KAlPo2 (I4/mcm, No. 140) was studied in r2SCAN+rVV10, where its avg. Bader vol. (K) equals 21.9 Å^3, its avg. Bader vol. (Al) equals 10.6 Å^3 and its avg. Bader vol. (Po) equals 51.9 Å^3.

SrIrSi2 (strontium iridium silicide) (Cmcm, No. 63) was studied in r²SCAN, where its avg. Bader vol. (Sr) equals 17.4 Å^3, its avg. Bader vol. (Ir) equals 26.1 Å^3 and its avg. Bader vol. (Si) equals 17.5 Å^3.

Within r2SCAN+rVV10 shifted to the HSE06 gap, C12H15ClN4O7 (P-1, No. 2) is found to have a static index of refraction (electronic only) of 1.85, a high-frequency dielectric constant of 3.43, a n at 589 nm of 2.07, a static electronic birefringence of 0.501, a Δn(589 nm) of 0.896 and a photon energy hν at the 1 per micron onset of direct absorption of 2.28 eV.

Sr3Ga10GeO20 (C2/m, No. 12) was studied in r²SCAN, where its principal EFG component V_zz at the Ge site equals -5.00 ×10²¹ V/m², its electric field gradient asymmetry η at the germanium nucleus equals 0.03, its absolute value of the nuclear quadrupole coupling constant of germanium equals 23.7 MHz and its highest zero-field quadrupole resonance frequency of the Ge nuclei equals 3.95 MHz.

Nb3In (P4/mmm) was studied in r²SCAN, where its 400–700 nm absorption cross section per volume of a sphere in water in the small-particle limit equals 12 μm²/μm³ and its 700–1350 nm absorption cross section per volume of a sphere in water in the small-particle limit equals 3.6 μm²/μm³.

Within r2SCAN+rVV10, Cs2Li2SiS4 (P-1) is found to have an electron density-of-states effective mass of 0.58 m_e, an electron effective density of states (Nc) at 300 K of 1.1e+19 cm^-3, an energy separation to the next conduction band of 0.63 eV, a valence-band hole effective mass of 2.8 m_e, a hole DOS mass m_dh of 3.0 m_e and an effective density of states for holes at T = 300 K of 1.3e+20 cm^-3.

Hg3Se2Br2 (C2/m, No. 12) was studied in r2SCAN+rVV10, where its elastic constant C44 equals 13.2 GPa, its elastic constant C55 equals 11.7 GPa, its elastic constant C66 equals 10.8 GPa, its elastic constant C15 equals 0.0 GPa, its elastic constant C25 equals 0.7 GPa and its elastic constant C35 equals 1.3 GPa.

RbK3Cu2As2 (rubidium potassium copper arsenide) (Pm, No. 6) was studied in r2SCAN+rVV10, where its avg. Bader charge (Rb) equals 0.70 e, its avg. Bader charge (K) equals 0.74 e, its avg. Bader charge (Cu) equals -0.15 e and its avg. Bader charge (As) equals -1.31 e.

CaHf15O31 (calcium hafnium oxide) (P1, No. 1) was studied in r²SCAN, where its computed band gap equals 4.04 eV.

Ca2AuN (calcium gold nitride) (R-3m, No. 166) was studied in r²SCAN, where its absolute value of the nuclear quadrupole coupling constant of nitrogen equals 0.779 MHz and its highest zero-field quadrupole resonance frequency of the N nuclei equals 0.584 MHz.

KFe2(PO4)2 (P21/c, No. 14) was studied in HSE06, where its computed direct band gap equals 1.74 eV.

Sc4Bi3 intermetallic (I-43d, No. 220) was studied in r2SCAN+rVV10, where its bulk modulus B_0 equals 70 GPa.